Calculated properties

Sr-Ni-Pd compound Sr₂NiPd₂ [No. 71]
functional: DFT-r2SCAN
magnitude of C_Q(Ni): 4.47 MHz
highest NQR transition frequency for Ni: 2.31 MHz
EFG tensor eigenvalue V_zz for Pd: -9.72 ×10²¹ V/m²
EFG asymmetry parameter η at the Pd site: 1
magnitude of C_Q(Pd): 155 MHz
highest NQR transition frequency for Pd: 41.1 MHz

TlCrH₂Cl₈ [No. 2]
functional: r2SCAN+U+rVV10
hole effective mass at 19° from the normal to the ac plane: 5.5 m₀
hole mass 22° off [11̄1]: 13 m₀
hole mass 8° off [101̄]: 32 m₀

Sc-Rh-Pt compound Sc₅RhPt₂ [No. 55]
functional: DFT-r2SCAN
width of the hyperbolic frequency range: 0.00 eV
average interband ε₂ between 800 and 2500 nm: 34

yttrium chromium sulfide Y₃CrS₆ [No. 58]
functional: DFT-r2SCAN
m_e*: 0.49 m₀

lithium neptunium tin chloride Li₂NpSnCl₈ [No. 2]
functional: r2SCAN+U
mean atomic volume: 28.2 A^3/atom

Ca2BiGaO6 [P21/c]
functional: DFT-HSE06
computed bandgap: 2.75 eV

Pd-Pt-Al compound Pd₄Pt₄Al [No. 139]
functional: DFT-r2SCAN
reflectance at 450 nm: 62 %
reflectance at 550 nm: 68 %
reflectance at 633 nm: 69 %
reflectance at 650 nm: 69 %

Y3MgAgAu2Ga2 [Amm2]
functional: DFT-r2SCAN
stiffness coefficient c44: 36.4 GPa
stiffness coefficient c55: 50.2 GPa
stiffness coefficient c66: 55.8 GPa

W-Rh-Ir compound WRhIr₄ [No. 65]
functional: DFT-r2SCAN
EFG tensor eigenvalue V_zz for W: 8.04 ×10²¹ V/m²
EFG asymmetry parameter η at the W site: 0.57
EFG tensor eigenvalue V_zz for Rh: -1.28 ×10²¹ V/m²
EFG asymmetry parameter η at the Rh site: 0.78

NaNbO2F2 [P21/c]
functional: DFT-r2SCAN
bulk-to-shear modulus ratio: 2.52
longitudinal speed of sound: 4.37 km/s
transverse sound velocity: 2.23 km/s
average sound velocity: 2.50 km/s
Debye temperature (Θ_D): 314 K
theoretical minimum κ_L: 0.88 W/mK

Sr2AlSbS5 [Cmc21]
functional: r2SCAN+SOC
valence-band spin splitting Δ_v: 2 meV
conduction-electron spin splitting: 12 meV

strontium iridium boride Sr₃Ir₈B₆ [No. 69]
functional: DFT-r2SCAN
NN Ir–B separation: 2.14 Å
NN Sr–B separation: 3.03 Å
Sr–Sr nearest-neighbor distance: 3.11 Å